Within r²SCAN+rVV10, MoS2 in P63/mmc (2H polytype, in tension along [2-1-10], other stresses relaxed) is found to have a gap between the layers (at 0% tensile strain) of 3.103 Å, a gap between the layers (at 1% tensile strain) of 3.102 Å, a gap between the layers (at 2.5% tensile strain) of 3.099 Å, a gap between the layers (at 5% tensile strain) of 3.090 Å, a gap between the layers (at 7.5% tensile strain) of 3.080 Å and a gap between the layers (at 10% tensile strain) of 3.071 Å.
WSe$_2$ (tungsten diselenide) in P6$_3$/mmc, no. 194 (2H polytype, in shear on (0001) along [2-1-10], other stresses relaxed) was studied in r²SCAN+rVV10, where its gap between the layers (at 7.9% shear strain) equals 3.336 Å, its gap between the layers (at 8.8% shear strain) equals 3.349 Å and its gap between the layers (at 10.5% shear strain) equals 3.371 Å.